Calculated properties

Q: What does r2SCAN+rVV10 give for SnSb4Te7 (P-3m1)?
A: The electron mass (in the ab plane) is 0.19 m_e and the electron mass (along c) is 0.63 m_e.

Q: What does r²SCAN give for Rb2LiVO4 (Cmc21)?
A: The electron mass (along c) is 5.0 m_e, the electron mass (along a) is 12 m_e and the electron mass (along b) is 24 m_e.

Task: estimate the r²SCAN result for Ca3Ti2O7 (Imm2).
Answer: electron mass (along c) 0.53 m_e and electron mass (along a) 0.82 m_e

Task: estimate the r²SCAN result for Ag2VO2(AsO4) (P-1).
Answer: electron mass (at 7° from b) 1.2 m_e, electron mass (at 16° from the normal to the ab plane) 7.1 m_e and electron mass (at 15° from a) 19 m_e

Q: What does r2SCAN+rVV10 give for KInAs (C2/m)?
A: The electron mass (along b) is 0.17 m_e, the electron mass (at 11° from [10−1]) is 0.28 m_e and the electron mass (at 21° from the normal to the ab plane) is 0.68 m_e.

Q: What does r2SCAN+rVV10 give for C16H24Br4N2Zn (P1)?
A: The electron mass (at 3° from c) is 4.8 m_e, the electron mass (at 11° from b) is 14 m_e and the electron mass (at 7° from the normal to the bc plane) is 45 m_e.

Q: What does r²SCAN give for Ag2Cr2SbS6 (C2/m)?
A: The electron mass (along a) is 3.9 m_e, the electron mass (along b) is 4.0 m_e and the electron mass (normal to the ab plane) is 12 m_e.

Q: What does r²SCAN give for In3AsO7 (C2221)?
A: The electron mass (along c) is 0.21 m_e, the electron mass (along a) is 0.21 m_e and the electron mass (along b) is 0.22 m_e.

Task: estimate the r2SCAN+U result for TaVO4 (P2/c).
Answer: electron mass (along b) 2.0 m_e, electron mass (at 37° from the normal to the ab plane) 7.6 m_e and electron mass (at 37° from a) 11 m_e

Task: estimate the r²SCAN result for RbLa9Ir4O24 (I4/m).
Answer: electron mass (in the ab plane) 1.4 m_e

Q: What does r²SCAN give for Na4B2O5 (C2/c)?
A: The electron mass (at 6° from the normal to the ab plane) is 0.50 m_e and the electron mass (across that direction) is 0.56 m_e.

Q: What does r²SCAN give for calcium thiogallate (CaGa2S4) (P21/c)?
A: The electron mass (at 7° from [101]) is 0.60 m_e, the electron mass (at 11° from [10−1]) is 0.71 m_e and the electron mass (along b) is 8.2 m_e.